Computed values

At the G0W0 with spin-orbit coupling level, CaMgSn<sub>2</sub>As<sub>4</sub> (No. 82) shows a theoretical band-gap energy of 1.38 eV.

At the HSE06 hybrid DFT level, neodymium oxysulfide (No. 164) shows a density of 6.31 g/cm3 and an E<sub>compound</sub> − E<sub>competing</sub> phases of -119 meV per atom. When Nd2O2S (P-3m1) is measured, the density is 6.22 g/cm³.

According to HSE06 hybrid DFT, lithium tungstate (No. 227) has a magnetic moment of 0.00 μ_B/atom.

At the r2SCAN meta-GGA level, NaZn<sub>3</sub>Ga<sub>2</sub> (No. 191) shows a B<sub>0</sub> of 53 GPa.

According to Boltzmann equation in PBEsol, YCrB4 (Pbam) (temperature: 300) has an average phonon linewidth-to-frequency ratio at 300 K from the Boltzmann transport equation with PBEsol of 0.31 % and a κ<sub>C</sub>/(κ<sub>P</sub> + κ<sub>C</sub>) at T = 300 K (PBEsol phonon BTE) of 0.48 %.

At the r²SCAN+rVV10 level, Ag<sub>2</sub>BeSiS<sub>4</sub> (No. 7) (remark: without LO-TO splitting) shows a highest-frequency Γ mode without LO–TO splitting of 564 cm⁻¹.

According to r2SCAN meta-GGA, YIr<sub>2</sub>Ga<sub>2</sub>(103) surface (No. 129) has a workfunction of 4.38 eV.

According to r2SCAN meta-GGA, Sc2Co3Si5 (C2/c) has a B<sub>0</sub> of 161 GPa.